At the HSE06 with spin-orbit coupling where it matters, over all directions level, monoclinic ZrSe3 (zirconium triselenide) in P2_1/m shows a m_e* of 0.36 m_e.
According to r2SCAN meta-GGA, Hf2OsRh in P4/mmm has a net spin moment of 0.0 μB per atom.
At the HSE06 hybrid DFT level, monoclinic Gd2CoIrB4 in P2_1/m shows a calculated band gap of 0.5 eV.
At the Boltzmann equation in r2SCAN level, monoclinic LaNdRhIrO6 in Cm (temperature: 300) shows an orientationally averaged κ_lat at 300 K from r2SCAN of 18.4 W/m-K, a r2SCAN BTE phonon thermal conductivity κ_ph in the direction of poorest heat conduction at 300 K of 13.08 W/m-K, a max/min LTC anisotropy at 300 K (DFT-r2SCAN + BTE) of 2.08, an average relative linewidth ⟨Γ/ω⟩ at 300 K from the r2SCAN phonon Boltzmann equation of 0.97 % and a ratio of coherence conductivity κ_c to total lattice thermal conductivity κ_L at 300 K (BTE with the r2SCAN functional) of 1.27 %.
As measured, RbNiF3 (P63/mmc) has a saturation magnetisation of 0.125 T. According to r2SCAN+U, cubic rubidium nickel fluoride in Pm-3m has a maximum local magnetic moment of 1.75 μB, a net magnetization of 0.00 T and an energy advantage of parallel spin alignment over the best alternative arrangement of -63 meV per magnetic atom.
According to r2SCAN meta-GGA, the orthorhombic Ca2Au5Zn5 (0 1 1) surface in Pmmm has a γ_surf of 0.9 J/m2.
At the r2SCAN+rVV10 level, MgTlBi in P4/nmm shows a ρ of 7.97 g/cm^3, an E_hull (compound itself excluded from the hull) of -10 meV per atom and a cohesive energy of the solid of 2.43 eV atom⁻¹.
According to HSE06 hybrid DFT, Si16BC14N in P-42m has a hole Fermi surface complexity factor (HSE06) of 6.2, a HSE06 hole effective mass along the lightest direction of 0.79 m_e, a m_h* in the heaviest direction (HSE06) of 0.93 m_e, a minimum same-k energy spacing between the topmost valence band and the next near the valence band maximum in HSE06 of 0.01 eV, an assured hole Fermi surface complexity factor (HSE06) of 6.2 and an assured DOS mass m_d* for holes from HSE06 of 2.80 m_e.
At the r2SCAN+U level, orthorhombic SrNiO2 in Pmmn shows a formation enthalpy of -2.1 eV atom⁻¹.
According to a fit to the RPA's screening (on r2SCAN's bands), rhombohedral CsSc2TaO6 in R-3 has a reciprocal screening length of 1.28 Å⁻¹.
At the r2SCAN meta-GGA level, BeTe in P42/mnm shows a formation enthalpy of -0.4 eV atom⁻¹.
At the r2SCAN meta-GGA level, cubic BaNiH3 in Pm-3m shows an atomic volume of 11 Å³ per atom.
At the r2SCAN meta-GGA level, the tetragonal Mg5Ga3 (2 1 1) surface in I4/mcm shows an E_vac − E_F of 3.9 eV.
According to r2SCAN meta-GGA, hexagonal Ti2MoSi2N6 in P6_3/mmc has an atomic volume of 10 Å³ per atom.
According to r2SCAN meta-GGA, monoclinic Si26BC24N in Pm has a formation enthalpy of -0.3 eV atom⁻¹.
According to Boltzmann equation in r2SCAN, orthorhombic Sr6GeN2Se in Pmn2_1 (temperature: 300) has a BTE-calculated mean phonon thermal conductivity κ_ph at 300 K using the r²SCAN functional of 1.40 W/m-K, a r2SCAN BTE phonon thermal conductivity κ_ph in the direction of poorest heat conduction at 300 K of 1.31 W/m-K, a max/min LTC anisotropy at 300 K (DFT-r2SCAN + BTE) of 1.16, an average relative linewidth ⟨Γ/ω⟩ at 300 K from the r2SCAN phonon Boltzmann equation of 3.91 % and a ratio of coherence conductivity κ_c to total lattice thermal conductivity κ_L at 300 K (BTE with the r2SCAN functional) of 23.50 %.